First-principles data

According to PET-OMAD-S (machine-learned potential), Rh₃Ru₃MoW [Amm2] has an enthalpy of formation of -0.20 eV/atom.

At the HSE06 level, Sc₂LaNO₂ [P-3m1] shows an enthalpy of formation of -2.71 eV/atom.

According to PBEsol, TiAgNiAl [F-43m] has an enthalpy of formation of -0.31 eV/atom.

According to PBEsol+D4, AlAuSe₂ [I-42d] has an enthalpy of formation of -0.38 eV/atom.

According to HSE06, Pb₃BaF₈ [Pm-3m] has an enthalpy of formation of -2.80 eV/atom.

At the SG4 level, Ta₂ZrC₂ [Immm] shows an enthalpy of formation of -0.75 eV/atom.

According to optB86b-vdW, AlSiTe₃ [P-31m] has an enthalpy of formation of -0.26 eV/atom.

According to vdW-DF2, Ag2TaNb5O16 [P1] has an enthalpy of formation of -2.77 eV/atom.

According to vdW-DF3-opt1, ZnSe [P6222] has an enthalpy of formation of -0.53 eV/atom. Measurements on ZnSe (F-43m) find a formation enthalpy of -39.9 kcal/mol.

According to rVV10, Ni5Al3 [Cmmm] (remark: doubtful: it includes the strain energy of another functional's geometry) has an enthalpy of formation of -0.51 eV/atom.

At the PBEsol level, InTl₃Ba₄P₄ [Cm] shows an enthalpy of formation of -0.69 eV/atom.

At the PBEsol+D3(BJ) level, AgBPbO₄ [I-4] (remark: doubtful: it includes the strain energy of another functional's geometry) shows an enthalpy of formation of -1.17 eV/atom.

According to PET-OMat-S (machine-learned potential), MgSc3Co2 [P4/mmm] has an enthalpy of formation of -0.28 eV/atom.

According to PBEsol, AlAgF₆ [R-3] has an enthalpy of formation of -2.15 eV/atom.

At the HSE06 level, Ga₃InSb₂As₂ [Amm2] shows an enthalpy of formation of -0.29 eV/atom.

At the PBEsol level, CdLiRbTe₂ [I-4m2] shows an enthalpy of formation of -0.85 eV/atom.